First-principles data

- NbVO5 [#129], under an applied pressure of 3 GPa: HSE06 mean atomic volume 13.0 Å3/atom
- Zr2RuSi2 [#71], uniaxial [001] strain of -0.5%: r²SCAN (remark: without LO-TO splitting) highest-frequency Γ mode without LO–TO splitting 430 cm⁻¹